Computed values

At the DFT (PBE) level, Cd3Zn2S3TeSe (space group P1) (remark: doubtful: it includes the strain energy of another functional's geometry) shows a formation energy from the elements of -0.6 eV atom⁻¹.

According to DFT (r2SCAN), ordered LiSe0.25S0.75 (space group P3m1) has a formation energy from the elements of -1.1 eV atom⁻¹.

At the PET-OMAD-S (machine-learned potential) level, TaNbW12 (space group Cmmm) shows a formation energy from the elements of 0.0 eV atom⁻¹.